crystal	system	theory	remark	result
(0001) face of beta-Si3N4 carrying 6.0 NH2 and 6.0 NH groups per square nanometer	etch step (*N)SnF3 + HCl(g) → *NH + SnClF3(g) (HCl breaking the last Sn-N back bond; once the site has reacted with 2 HF; Sn in place of the reacting Si atom; the site also has a dative bond to *NH; the site also has a dative bond to *NH2), periodic slab with a lateral area of 1.50 nm²	r2SCAN+rVV10	-	d(N–H) of the new bond in the product 1.01 angstrom
a 5-layer stack of WSe2 in AbA CaC AbA CaC AbA stacking	sites lettered from the bottom, anions in capitals	rev-vdW-DF2	not checked against measurements	average electrostatic potential at the atoms of layer 2 relative to those of layer 1 (layers numbered from the bottom) 60.7 mV; average electrostatic potential at the atoms of layer 3 relative to those of layer 2 (layers numbered from the bottom) -50.0 mV; average electrostatic potential at the atoms of layer 4 relative to those of layer 3 (layers numbered from the bottom) 50.0 mV; average electrostatic potential at the atoms of layer 5 relative to those of layer 4 (layers numbered from the bottom) -60.7 mV
neutral Te atom interacting with a neutral Hf atom in vacuum	lowest-energy state found, separate α and β spatial orbitals	scalar-relativistic r2SCAN	-	S² expectation value at an internuclear distance of 1.5 Å 2.47; S² expectation value at an internuclear distance of 1.6 Å 2.01; S² expectation value at an internuclear distance of 1.8 Å 0.74; S² expectation value at an internuclear distance of 2 Å 0.66; S² expectation value at an internuclear distance of 2.2 Å 0.66; S² expectation value at an internuclear distance of 2.4 Å 0.69
elementary step CH2CNH* + * → CH2CN* + H* on NiSi2(111) with Si termination	-	harmonic transition-state theory on r2SCAN+rVV10//rev-vdW-DF2	the same calculation in rev-vdW-DF2 missed its lab check on barriers	log10 of the forward rate coefficient in s⁻¹ at 200 °C -2.7; log10 of the forward rate coefficient in s⁻¹ at 300 °C 0.2; log10 of the forward rate coefficient in s⁻¹ at 400 °C 2.3; log10 of the reverse reaction rate per site in s⁻¹ at unit coverages and 300 °C 1.4; log10 of the reactive sticking probability at 300 °C -0.1
wurtzite Al0.75Sc0.25N with O on 12.5% of the anion sites and compensating vacancies on 4.17% of the cation sites	stress-free, one quasi-random Al34Sc12N42O6 cell	LDA	not checked against measurements	lattice constant a 3.210 angstrom; lattice constant c 4.919 angstrom
a free-standing (111) film of 8 cation layers cut from polar orthorhombic (Pca21) Hf0.5Zr0.5O2	polar axis c, Hf and Zr in alternate planes, with 1 × (OH⁻ added on the positive face and H⁺ added on the negative face) per 45 Å² cell	r2SCAN+rVV10	not checked against measurements; sensitive to the arrangement of H	E_vac at the face with positive polarisation charge referenced to E_vac at the face with negative polarisation charge 0.79 eV; ionization energy shift with respect to the bare film (referenced to the bulk band edge, average of both faces) -0.62 eV
Al(CH3)3Cl(a) + MoOCl2(a) → Al(CH3)2Cl(a) + MoO(CH3)Cl2(a) on a Mo(110) surface	-	optB88-vdW//rev-vdW-DF2	the same calculation in rev-vdW-DF2 missed its lab check; a pose with a barely broken bond is lower; close to its periodic image, so may depend on the cell's size; a lower path, on which other bonds change too, may exist; only an estimate, as no saddle converged	activation energy relative to the separately adsorbed reactants 0.43 eV
process CHI(g) + e⁻ → CH(g) + I⁺(g) + 2e⁻	-	r2SCAN-D4//ωB97X-D3(BJ)	a ground state's spin is unsure	thermochemical onset at 0 K 13.22 eV